Calculated properties

AuAlS2 (P3m1, #156) / DFT-LDA / enthalpy of formation -0.68 eV/atom
NbW4 (I4/m, #87) / HSE / enthalpy of formation -0.05 eV/atom
Ba2Ta2O7 (C2/m, #12) / r²SCAN / enthalpy of formation -3.16 eV/atom
Pt4Rh6LiAu (I4/mmm, #139) / TM (remark: doubtful: it includes the strain energy of another functional's geometry) / enthalpy of formation 0.00 eV/atom